Calculated properties

compound & case & method & remark & energy of reaction (final minus initial state) [eV] \\
\hline
regular In-O bond near the a-SiO2/a-InGaZnO4 interface & 1.8 Å into the amorphous InGaZnO4 from interface 1, total charge 0, reaction: among the atoms of In-O + HF, a step that breaks In-O, In-O, Zn-O, Zn-F, Zn-O and O-H and forms In-O, In-F, Zn-O, Zn-O and O-H & RPBE & one path at one site in one model; may include a change elsewhere in the stack; not checked against measurements & -0.21 \\
a regular Si-N bond near the interface of Si2N2O on Si(001) & 2.2 Å into the amorphous Si2N2O from interface 1, total charge 0, reaction: Si-N + HF → Si-F + H-N & r²SCAN & one path at one site in one model; the bonds that change differ from those named; may include a change elsewhere in the stack; not checked against measurements & -1.83 \\